HfWRuC [P6̄m2], neutral vacancy on the Ru sublattice (V_Ru) (next to 6 Hf and 6 Ru), 32-site supercell, all Δμ = 0 relative to the elemental phases by PBEsol => formation energy 2.3 eV
HfOsAs [P31m], neutral Os vacancy, 27-atom cell, from the pure elements by HSE06 (remark: doubtful: it includes the strain energy of another functional's geometry) => formation energy 0.2 eV
TlSbTeO₆ [P312], neutral vacancy on the O sublattice (V_O), 27-site supercell, all Δμ = 0 relative to the elemental phases by SevenNet-0 (machine-learned potential) => formation energy 2.3 eV
HfCoNi₄ [F4̄3m], neutral vacancy on the Hf sublattice (V_Hf), 24-site supercell, all Δμ = 0 relative to the elemental phases by PBEsol => formation energy 5.6 eV
BaCaCdSb2 [Cmc21], neutral Ba vacancy, 30-atom cell, from the pure elements by BLYP (remark: doubtful: it includes the strain energy of another functional's geometry) => formation energy 3.6 eV
Sc5Ir3 [P-1], neutral Ir vacancy (9-fold site), 32-atom cell, Sc-rich by r2SCAN => formation energy 0.4 eV
TiCo₂Al₂ [I4/mmm], neutral vacancy on the Al sublattice (V_Al), 25-site supercell, all Δμ = 0 relative to the elemental phases by PBEsol => formation energy 2.9 eV
KGa [Pnma], neutral interstitial H atom (Hᵢ), 32-atom host supercell, Ga-rich regime by PBEsol => formation energy 0.0 eV
W3Mo3RhPt [P-4m2], neutral Rh-on-Pt antisite, 32-atom cell, from the pure elements by rMS-RPBEl (remark: doubtful: it includes the strain energy of another functional's geometry) => formation energy 0.8 eV
Fe₃Co₄Si [I4/mmm], neutral vacancy on the Co sublattice (V_Co), 32-site supercell, all Δμ = 0 relative to the elemental phases by r2SCAN => formation energy 1.7 eV
La₃CoAl₃Sn₂ [P31m], neutral vacancy on the La sublattice (V_La), 27-site supercell, all Δμ = 0 relative to the elemental phases by LDA (remark: doubtful: it includes the strain energy of another functional's geometry) => formation energy 3.7 eV
BeGePAs [Cc], neutral Be-on-Ge antisite, 40-atom cell, from the pure elements by HSE06 (remark: doubtful: it includes the strain energy of another functional's geometry) => formation energy 1.7 eV